Calculations on GeSb2Se2Te2 (Pmm2, no. 25) with optB88-vdW yield a calculated band gap of 0.00 eV. Calculations on CuPt-ordered AlGaAs2 (R3m) with GGA-PBE yield a calculated band gap of 0.83 eV.